DFT results

Q: What does r²SCAN on HSE06 geometries give for the C_i defect in monoclinic zirconia (charge +3, spin 1/2, about C1 symmetry, nucleus: Zr with 7 O at 2.02 to 2.37 Å, 4.56 Å from the atom with the most spin) (remark: this charge is never the stable one)?
A: The quadrupolar coupling constant of ⁹¹Zr is -38.3 MHz and the spin density integrated over the atom's Voronoi cell is 0.006 electrons.